{"compound": "zinc-blende GaP", "space_group": "F-43m", "system": "Br migration by the interstitial mechanism, path: the lowest for long-range travel, charge +1", "method": "DFT-HSE06", "remark": "not checked against measurements", "migration barrier [eV]": 1.04, "migration volume (positive if pressure raises the barrier) [Å³]": 4.4, "slope of the migration barrier with tensile biaxial strain in the (001) plane (minimum over orientations) [meV/%]": -81, "slope of the migration barrier with tensile biaxial strain in the (001) plane (maximum over orientations) [meV/%]": 78, "slope of the migration barrier with tensile strain under uniaxial stress along [110] (minimum over orientations) [meV/%]": -41, "slope of the migration barrier with tensile strain under uniaxial stress along [110] (maximum over orientations) [meV/%]": 48}
{"compound": "hydroxyl-covered monoclinic ZrO2(-111) with a bridging OH density of 4.5 × 10¹⁴ cm⁻²", "system": "C atom (in C7H11NZr; bonded to 3 H and N; one of 2 alike) of the adsorbed product of the step O-H* + O-Zr(C5H5)(NMe2)2* → (O)2Zr(C5H5)(NMe2)* + HNMe2 (earlier: ZrCp(NMe2)3 binds at O-H and loses NMe2 as HNMe2), adsorption density 0.75 nm⁻²", "method": "r²SCAN+rVV10", "remark": "the product may have lower forms", "shortest bond length C-H [Å]": 1.09, "longest bond length C-H [Å]": 1.10, "bond length C-N [Å]": 1.47, "height above the adsorbate-free surface's top heavy atom [Å]": 1.7}